1. trigonal Ir3PtCo2 (P3m1, #156): PBEsol net magnetization 0.6 μB/atom